crystal & symmetry & system & theory & remark & result \\
\hline
(OH + H)/GaN(10$\bar{1}$0) (1 OH per top Ga site, 1 H per top N site) & - & etch step *NH + HCl(g) → Cl (on 1 Ga) + *NH-H (HCl splitting its H-Cl bond), A$_{cell}$ = 0.99 nm² & r2SCAN+rVV10 & charges from the smooth valence density & total Bader charge of the atoms that came from the gas (after the step, with any gaseous product gone) -0.19 e \\
α-cristobalite SiO$_2$(101) surface with 4.9 single silanol groups per nm² & - & C atom (in C13H17HfO; bonded to 3 C and Hf; one of 2 alike) of the adsorbed product of the step O-H* + Hf(MeCp)2Me(OMe) → O-Hf(MeCp)2(OMe)* + CH4, surface coverage 0.61 nm⁻² & PBEsol ΔSCF on r2SCAN+rVV10 geometries & not checked against measurements; the product may have lower forms & core-level C 1s binding-energy shift (relative to C bonded to 3 C and Hf in gaseous Hf(MeCp)2Me(OMe)) 0.25 eV \\
β-trisilicon tetranitride & - & hydrogen interstitial paired with an oxygen interstitial, charge 0, spin 1/2, about C1 symmetry, nucleus: Si with 4 N at 1.73 to 1.74 Å, 2.96 Å from the atom with the most spin & HSE06 & this charge is never the stable one; the isotropic part lacks core polarization & ²⁹Si Fermi contact term -2.04 MHz; anisotropic ²⁹Si hyperfine constant b (A∥ = a + 2b) -0.47 MHz \\
gaseous HfOCl2 & - & name: dichlorooxohafnium & binary-encounter-Bethe (BEB) theory on Hartree-Fock orbitals with an ωB97M-V threshold & not checked against measurements; Hartree-Fock's electronic state may differ from DFT's & k$_{iz}$ (Maxwellian, T$_e$ = 2 eV) 1.5e-16 m³/s; k$_{iz}$ (Maxwellian, T$_e$ = 3 eV) 1.6e-15 m³/s; k$_{iz}$ (Maxwellian, T$_e$ = 5 eV) 1.3e-14 m³/s; k$_{iz}$ (Maxwellian, T$_e$ = 10 eV) 7.3e-14 m³/s \\
reorganized amorphous InGaZnO$_4$ surface with OH termination after HCl adsorption to a coverage of 6.9 nm⁻² & - & removal of one surface atom as H2O(g), 1.16 nm² slab cell & r2SCAN+rVV10 & not checked against measurements; a rebuilt layer, which a real surface needn't reach; an upper bound; one patch of a glass that a learned potential made & removal energy at the easiest site found, with any ligands taken from the surface 0.76 eV \\
*CH$_3$C(C)C(CH$_2$)CH$_3$ + *O → *CH$_3$C(C)C(CH)CH$_3$ + *OH on Ru(0001) & - & - & r2SCAN+rVV10//rev-vdW-DF2 & not checked against measurements & reaction energy with each species adsorbed separately 0.18 eV \\
Nb4V2Si5 & Ibam & r2SCAN structure, axes c < a < b & LAK + Boltzmann transport with a constant mean free path & not checked against measurements & [ρ(B) − ρ(0)]/ρ(0) (orbital, B ⊥ J, mean of three axes, Bλ = 100 T nm) 5.5 %; [ρ(B) − ρ(0)]/ρ(0) (orbital, B ⊥ J, mean of three axes, Bλ = 1000 T nm) 100 %; orbital magnetoresistance with field parallel to current (average of three axes, B times mean free path = 100 T nm) 2.6 %; orbital magnetoresistance with field parallel to current (average of three axes, B times mean free path = 1000 T nm) 30 % \\
Σ3 (110) twist grain boundary in CsCl-type NiAl & - & - & RPBE & not checked against measurements & grain boundary energy 0.446 J/m2 \\
β-gallium sesquioxide & - & arsenic substituting for oxygen, at the O site with 3 Ga neighbors (average distance 1.87 Å), spin moment 0 μB in the +1 charge state and 1 μB in the 0 charge state, with the 0 charge state in a metastable structure & HISS & one charge is never the lowest (negative U); such values missed their lab check & E$_{rel}$ (q = +1, from the q = 0 geometry) 1.96 eV; electron–phonon coupling strength (Huang–Rhys factor) in charge state +1, from the geometry of charge state 0 36; ħΩ (charge +1, +1/0 configuration coordinate) 51 meV; ħΩ (charge 0, +1/0 configuration coordinate) 31 meV \\
gas-phase ion-pair formation e⁻ + HfCp2H → HfCp2⁺ + H⁻ + e⁻ & - & - & ωB97M-V//ωB97X-D3(BJ) & not checked against measurements & thermodynamic energy threshold E$_{thr}$ at 0 K 7.91 eV \\
uncovered amorphous HfO$_2$ surface & - & etch step *HfBr3 + HBr(g) → *HfBr3-Br + H (on 1 O) (HBr splitting its H-Br bond; once the site has reacted with 3 HBr), 1.19 nm² slab cell & r2SCAN+rVV10 & a surface atom is also pulled from its site; one patch of a glass that a learned potential made; other bonds change too; the product isn't quite the equation's & zero-point vibrational energy correction to the reaction energy, separated reactants to product 0.13 eV \\
layered hexagonal (held flat) Al0.83Sc0.17N with Gd on 4.17% of the cation sites & - & stress-free, one quasi-random Al38Sc8Gd2N48 cell & r2SCAN+rVV10 & - & effective coordination number of N 4.4; average bond distance of N to its bonded neighbors 1.990 angstrom \\
P substituting for Al at the Σ9 (221)[1-10] symmetric tilt grain boundary in CsCl-type RuAl & - & one solute atom per 0.80 nm² & r²SCAN & not checked against measurements & lowest segregation energy, referenced to a substitutional site in bulk RuAl (negative values favour segregation) -0.63 eV \\
gaseous SiMe2 & - & name: dimethylsilicon & ωB97M-V//ωB97X-D3(BJ) & - & cation relaxation energy (E$_{relaxed}$ − E$_{neutral}$ geometry) -0.44 eV; E(anion, optimized) − E(anion, neutral geometry) -0.12 eV \\
gaseous HfCp(OMe)3 & - & name: (cyclopentadienyl)trimethoxohafnium & ωB97X-D3(BJ) & - & distance from the Hf centre to the nearest ligand C atom 2.512 angstrom; longest Hf–C distance from the central atom to a ligand 2.524 angstrom; Hf(center)–O(ligand) distance 1.943 angstrom; lowest value of ∠Cp_cent–Hf–O 112 deg; widest Cp-Hf-O bond angle 114 deg; θ(O–Hf–O) 106 deg \\
bare copper(111) & - & reaction [C4H9O3P]H* + MoCl5 → [C4H9O3P]MoCl4* + HCl at a full inhibitor layer of butylphosphonic acid (bound by BuPO3H2 → PC4H10O3* + ½ H2; 5.4 per nm²), in-plane cell area 1.48 nm² & optB88-vdW//r2SCAN+rVV10 & not checked against measurements; from a constrained structure, not a true saddle; the adsorbed precursor is ionized, so this holds only at about one per cell & ΔE‡ (from the adsorbed state) 3.80 eV \\
amorphous oxide of In and Zn in the atomic ratio 1:1 & - & In atom (neighbours O at 2.12, 2.12, 2.21 and 2.24 Å; nearest metal In at 3.13 Å; 2.05 Å from the defect) at an O vacancy (charge +1; the missing O was bonded to 3 In; nearest metals In at 1.9 Å, In at 2.1 Å, In at 2.7 Å, Zn at 3.0 Å and Zn at 3.3 Å) & LAK on r2SCAN geometries & not checked against measurements; a learned potential made the glass; the isotropic part lacks core polarization; this form is never the stable one in HSE06 & isotropic ¹¹⁵In HFCC 1221 MHz; principal value of A(¹¹⁵In) with the smallest magnitude 1154 MHz; principal hyperfine parameter A$_{ii}$ of ¹¹⁵In (second largest in magnitude) 1157 MHz; ¹¹⁵In HFCC (largest-magnitude principal component) 1352 MHz \\
the reaction CH3CCHC* → CH2CCHC* + H* on Co/Si-terminated CoSi2(110) & - & - & harmonic transition-state theory on r2SCAN+rVV10//rev-vdW-DF2 & the same calculation in rev-vdW-DF2 missed its lab check on barriers & log10 of the forward rate constant in s⁻¹ at 200 °C 9.7; log10 of the forward rate constant in s⁻¹ at 300 °C 10.2; log10 of the forward rate constant in s⁻¹ at 400 °C 10.5; log10 of the reverse rate constant in s⁻¹ at 300 °C, per site at unit coverages 10.3 \\
decomposition of surface-bound SiCl$_2$N(CH$_3$)$_2$ to surface-bound N(CH$_3$)$_2$ and SiCl$_2$ on silicon-terminated tetragonal MoSi$_2$(112) & - & - & optB88-vdW//rev-vdW-DF2 & the same calculation in rev-vdW-DF2 missed its lab check & reaction barrier measured from the adsorbed reactant 0.36 eV \\
O vacancy holding two H in amorphous In-Ga oxide (In:Ga = 1:5) & - & site mean & r2SCAN + transition-state theory & a learned potential made the glass; not checked against measurements & log10 of the hop rate (s⁻¹) for the lowest-barrier H jump between metal atoms, charge state 0, 100 °C 0.1; log10 of the hop rate (s⁻¹) for the lowest-barrier H jump between metal atoms, charge state 0, 250 °C 3.8; log10 of the hop rate (s⁻¹) for the lowest-barrier H jump between metal atoms, charge state 0, 400 °C 5.9 \\
the gas-phase reaction BMe2(NMe2) → BMe2 + NMe2 & - & - & a collision-limit estimate on ωB97M(2)//PBE0-D3(BJ) & not checked against measurements & upper limit of log10 k∞ (k∞ in s⁻¹) at 200 °C -37.6; upper limit of log10 k∞ (k∞ in s⁻¹) at 300 °C -27.5; upper limit of log10 k∞ (k∞ in s⁻¹) at 400 °C -20.4 \\
gaseous GaMe2Et & - & name: ethyldimethylgallium & B2GP-PLYP-D3(BJ)//ωB97X-D3(BJ) & not checked against measurements; the ion is at best metastable & adiabatic electron affinity E$_{ea}$ -0.16 eV; VDE of the anion 0.61 eV \\
wurtzite GaN(0001) sandwiched between short-circuited Ti(0001) electrodes & - & 8 cation planes thick, hcp Ti strained to fit the film, single domain & spin-polarized r2SCAN+rVV10 on geometries relaxed without spin & the same calculation in r2SCAN+rVV10 missed its lab check; an electrode reconstructed; an interface reacted; carriers spilled into the film in r2SCAN+rVV10, so barriers and fields reflect a pinned band edge, not the interface; includes any change in the interface's bonding & change in electron Schottky barrier height on polarization reversal (P away from minus toward the electrode) -1.31 eV \\
added calcium atom in sp²-hybridized amorphous BN & - & E$_F$ = E$_g$/2 above the VBM & r2SCAN+rVV10 on r2SCAN geometries & not checked against measurements; the glass is a bond-switching model; no lower charge was tried; the guest binds to a flaw of the glass in some cells & energetically favoured charge state 0.00 e \\